When rock-salt YN [Fm-3m] is calculated with PW91, the shear modulus (Hill average) is 121.7 GPa, the Young's modulus (Hill average) is 291.7 GPa, the elastic constant C11 is 317.6 GPa, the elastic constant C12 is 82.99 GPa and the elastic constant C44 is 124.7 GPa. When rhombohedral intermetallic Li4CuInSn2 [R-3m] is calculated with PET-MAD-S 1.6 (machine-learned potential), the formation energy is -0.2 eV per atom. When HfTiGe2O8 [Pm] (+1.6% uniaxial strain along [010]) is calculated with GLLB-SC, the calculated band gap is 5.9 eV. When tetragonal intermetallic RuCu2Al6 [I4/mmm] (at 4.5 gigapascals) is calculated with r²SCAN, the density of states within about 0.2 eV of the Fermi level is 0.398 states/eV per atom. When HfSnO4 [P21/m] (-0.5% biaxial strain in the (010) plane) is calculated with GGA-PBEsol, the mean electron effective mass is 0.42 electron masses. When orthorhombic cadmium zinc oxide (CdZn5O6) [Pmm2] (+0.8% (001) biaxial strain) is calculated with PET-OMAD-S (machine-learned potential), the energy relative to the unstrained cell is 0.396 meV/atom and the mean in-plane stress, positive in tension is 0.652 GPa. We ran revPBE on rhombohedral In8P3NAs4 [R3m] and found that its formation energy is -0.1 eV per atom. We ran GGA-PBEsol on trigonal GeSi2 [P3m1] (-2.4% (11-20) biaxial strain, out-of-plane dimension fixed) (remark: without LO-TO splitting) and found that its highest zone-center phonon frequency is 513 cm⁻¹. When tetragonal intermetallic SrIn2Ag [P4/mmm] is calculated with PET-OMat-S (machine-learned potential), the volume is 26 Å³ per atom. When Mo4SSe4Te3 [P3m1] (+3% biaxial strain in the (0001) plane, other dimensions held) is calculated with r2SCAN+rVV10, the lowest optical phonon at the zone centre (negative if imaginary) is 14.14 cm⁻¹. When tetragonal Sr3Fe2O5Br2 [I4/mmm] (+0.5% (001) biaxial strain) is calculated with PBE+D3(BJ) (remark: not the ground state), the net magnetic moment is 0.7 μB per atom. We ran r²SCAN on rhombohedral ordered Si0.5Ge0.3Sn0.2 [R3m] (+1.5% (0001) biaxial strain) and found that its calculated band gap is 0.0 eV. We ran GGA-PBE on monoclinic HfGeO4 [P2/c] (remark: doubtful) and found that its hole mass (harmonic mean over directions) is 2.509 m_e. We ran GGA-PBE on tetragonal ordered Na0.8Li0.2Br [I4/mmm] (uniaxial strain ε = -1% along [001]) and found that its lattice constant a is 4.228 Å, its lattice constant c is 29.27 Å, its density is 3.163 g/cm³, its mean distance to the nearest neighbour is 2.881 Å, its shortest distance from Li to its first shell of neighbours is 2.770 Å and its longest distance from Li to its first shell of neighbours is 2.990 Å. When hexagonal tungsten niobium aluminum nitride (WNbAlN3) [P-62m] is calculated with GGA-PBEsol (remark: doubtful: it includes the strain energy of another functional's geometry), the energy relative to the P-6 order is -6.819 meV/atom. We ran AM05 on rhombohedral lanthanum bismuth aluminum oxide (LaBiAl2O6) [R32] (remark: doubtful: it includes the strain energy of another functional's geometry) and found that its formation energy is -2.7 eV per atom. We ran r²SCAN on orthorhombic barium zirconium telluride (BaZrTe6) [Amm2] (-1.5% (001) biaxial strain) and found that its calculated band gap is 0.0 eV. When cubic intermetallic MnPtGa [F-43m] (fixed MnPtSb cell) is calculated with GGA-PBE, the lowest optical phonon at the zone centre (negative if imaginary) is 104.1 cm⁻¹. We ran GGA-PBE on rhombohedral In5PAs2Sb2 [R3m] (-1% (0001) biaxial strain) and found that its energy relative to the unstrained cell is 1.888 meV/atom and its mean in-plane stress, positive in tension is -0.958 GPa. When trigonal In5GaP5Sb [P3m1] is calculated with PET-MAD-S 1.6 (machine-learned potential), the lowest optical phonon at the zone centre (negative if imaginary) is 28.58 cm⁻¹. When tetragonal sodium lanthanum titanium oxide (NaLaTi2O6) [I-42m] is calculated with SevenNet-0 (machine-learned potential) (remark: without LO-TO splitting), the highest zone-center phonon frequency is 779 cm⁻¹. We ran r²SCAN on orthorhombic barium titanium tin oxide (Ba3Ti2SnO9) [Cmmm] (at 10 gigapascals) and found that its volume is 13 Å³ per atom. We ran HSE06@PBE on trigonal GaAl3B2N6 [P3m1] and found that its calculated band gap is 5.0 eV. When Tm2ZrV3Ge6 [Immm] is calculated with GGA-PBE, the formation energy is -0.6 eV per atom.